Calculated properties

Crystal	Space group	Case	Functional	Remark	Surface energy γ [J/m^2]
w-BN	P63mc	(11-20) surface, 12.8 Å film	PET-MAD-S 1.6 (machine-learned potential)	-	2.35
(110) tetragonal AlInSc3N5 surface	I4mm, #107	8.9 Å thick film	GGA-PBE	doubtful: it includes the strain energy of another functional's geometry	0.82